Calculated properties

a-Ga-Zn-O (cation ratio Ga:Zn = 5:1), Zn atom (bonded to 4 O; to 5 O without the defect; 3.94 Å from the defect) at an O vacancy (charge 0; the missing O was bonded to 3 Ga; nearest metals Ga at 1.5 Å, Ga at 1.6 Å, Ga at 2.2 Å, Ga at 3.4 Å and Ga at 3.7 Å) | r2SCAN (remark: such values missed their lab check; a learned potential made the glass) | quadrupole coupling C_Q of ⁶⁷Zn 15.5 MHz | field-gradient asymmetry η 0.89
S in place of one Cu atom in the top plane of the Cu(100) surface, S relaxes off the site | rev-vdW-DF2 (remark: this method missed its lab check on pure metals) | substitution energy (S taken from gaseous H2S minus H2, Cu returned to solid Cu) -1.10 eV | segregation energy (from the like site 5.4 Å deep, negative if this site is favored) -1.58 eV
Mg2Rh [I4/mmm], averaged over orientations, single crystal with fully diffuse surfaces | r2SCAN + spin-orbit coupling + a Boltzmann size-effect model (remark: not checked against measurements; its bulk resistivity comes from a calculation that missed its lab check) | thin-film resistivity at 295 K (5 nm thick) 18.2 μΩ cm | thin-film resistivity at 295 K (10 nm thick) 12.6 μΩ cm | thin-film resistivity at 295 K (20 nm thick) 9.51 μΩ cm | thin-film resistivity at 295 K (50 nm thick) 7.50 μΩ cm
glassy Al2O3, one Ne atom, energetically preferred site in one glass model, centered 2.51 Å from the nearest atom of the unperturbed network, closest approach Ne–O at 2.57 Å, guest at rest | r2SCAN+rVV10 (remark: a learned potential made the glass) | harmonic wavenumber of the guest with the glass held still (highest mode) 220 cm-1 | harmonic wavenumber of the guest with the glass held still (2nd highest mode) 180 cm-1 | harmonic wavenumber of the guest with the glass held still (3rd highest mode) 140 cm-1